Calculated properties

crystal	space group	method	result
N3ScY2	P-3m1	r²SCAN	rms displacement along one axis at 298 K (Y) 0.056 Å; rms displacement along one axis at 298 K (Sc) 0.069 Å; rms displacement along one axis at 298 K (N) 0.068 Å
NiMnTeO6	P42nm	r²SCAN+U	rms displacement along one axis at 298 K (Ni) 0.058 Å; rms displacement along one axis at 298 K (Mn) 0.051 Å; rms displacement along one axis at 298 K (Te) 0.047 Å; rms displacement along one axis at 298 K (O) 0.070 Å
Al4Ba3F4O16Sr9	P422	r²SCAN	rms displacement along one axis at 298 K (Ba) 0.081 Å; rms displacement along one axis at 298 K (Sr) 0.079 Å; rms displacement along one axis at 298 K (Al) 0.066 Å; rms displacement along one axis at 298 K (O) 0.094 Å; rms displacement along one axis at 298 K (F) 0.096 Å
perovskite LaNO2Zr	-	r²SCAN	rms displacement along one axis at 298 K (La) 0.082 Å; rms displacement along one axis at 298 K (Zr) 0.061 Å; rms displacement along one axis at 298 K (O) 0.089 Å; rms displacement along one axis at 298 K (N) 0.089 Å